First-principles data

Co₂Th [I4₁/amd], (105)-oriented surface / DFT-r2SCAN / surface energy σ 1.65 J/m2
Mo₃InF₁₂ [R3̄], (0001)-oriented surface / DFT-r2SCAN / surface energy σ 0.61 J/m2
inverse Heusler CoFe₂Ge, (111)-oriented surface / DFT-r2SCAN / surface energy σ 2.04 J/m2
Re₂W₂ScC₄ [P6₃mc], (101̄3)-oriented surface / DFT-r2SCAN / surface energy σ 2.72 J/m2
Cu₂BaTe₂ [I4/mmm], (103)-oriented surface / r2SCAN+rVV10 / surface energy σ 0.37 J/m2
Be4Ga2Ge3SiN10 [C2], (150) surface / DFT-r2SCAN (remark: may be polar) / surface energy σ 2.43 J/m2
Th4CoPd14In [C2/m], (20-3) surface / DFT-PBEsol / surface energy σ 1.78 J/m2
Ni₃CuO₄ [I4/mmm], (001)-oriented surface / DFT-r2SCAN / surface energy σ 0.87 J/m2